DFT results

Crystal, Space group, Case, Functional, Remark, Surface energy [J/m²]
Ti₄BiN₂S, "P6̄m2, No. 187", "(112̄0) face, film 4.8 angstroms in thickness", HSE12, doubtful: it includes the strain energy of another functional's geometry, 1.41
HgZnS₂, "Pmc2₁, No. 26", "(010) face, film 6.9 angstroms in thickness", r²SCAN+D3(BJ)-ATM, -, 0.34
MgZnTe₂, "Pna2₁, No. 33", "(010) face, film 13.3 angstroms in thickness", HSE, -, 0.26
La₂IrRhB₂N₂, "P4̄m2, No. 115", "(001) face, film 22.5 angstroms in thickness", rev-vdW-DF2, doubtful: it includes the strain energy of another functional's geometry, 1.20
Rh3NiAl6, P3m1, "(11-20) surface, 4.1 Å film", WC, doubtful: it includes the strain energy of another functional's geometry, 1.87
LaYCo₂, "Amm2, No. 38", "(010) face, film 8.0 angstroms in thickness", r²SCAN, -, 1.18
Mg₃RhPt₂, "P3̄m1, No. 164", "(101̄0) face, film 7.6 angstroms in thickness", SevenNet-0 (machine-learned potential), -, 1.56
Mg₂HfO₄, "C2/m, No. 12", "(110) face, film 12.6 angstroms in thickness", LAK, doubtful: it includes the strain energy of another functional's geometry, 1.60
Ti4CO5, C2/m, "(100) surface, 6.1 Å film", MACE-MPA-0 (machine-learned potential), -, 0.90
Sc6ZnBi2, P-62m, "(10-10) surface, 13.5 Å film", r²SCAN, -, 1.05
Co₂PtNi₂, "I4/mmm, No. 139", "(110) face, film 3.6 angstroms in thickness", GGA-PBEsol, -, 2.54
Hf2Se3, P21/m, "(010) surface, 11.0 Å film", HSE, doubtful: it includes the strain energy of another functional's geometry, 0.78
HfTaSi2C4, P3m1, "(11-20) surface, 8.1 Å film", rMS-RPBEl, doubtful: it includes the strain energy of another functional's geometry, 1.56
Ti₇Ni₆, "R3̄m, No. 166", "(101̄1) face, film 12.3 angstroms in thickness", GGA-PBEsol, -, 2.54
MgIn₂Po₄, "I4̄2m, No. 121", "(101) face, film 5.7 angstroms in thickness", r²SCAN+D3(BJ)-ATM, doubtful: it includes the strain energy of another functional's geometry, 0.32
MnFeB₂, "Amm2, No. 38", "(010) face, film 8.7 angstroms in thickness", PET-OMat-S (machine-learned potential), -, 3.15